compound & case & theory & remark & result \\
\hline
amorphous In-Ga-Zn-O (In:Ga:Zn = 4:2:3) & O atom (bonded to 1 In and 2 Zn at 1.91 to 2.13 Å), defect-free, quenched sample 4 & r²SCAN with semicore states & such values missed their lab check; a learned potential made the glass & ¹⁷O QCC (C_Q) 4.08 MHz \\
OH-terminated amorphous SiO2 (4.1 OH nm⁻²) & band of the bend of OH bonded to Si (mixed with the Si-O stretch of OH bonded to Si; motion of the slab's own bonds; the higher in wavenumber of 2 such; one mode per cell) at the reacting site before the step O-H* + SiHCl3 → O-SiHCl2* + HCl, 1.5 nm² cell & r²SCAN+rVV10 & such values missed their lab check in r2SCAN+rVV10; one small patch, and a learned potential made the glass; less sure, as it couples to atoms that were held & harmonic normal-mode frequency 868 cm⁻¹ \\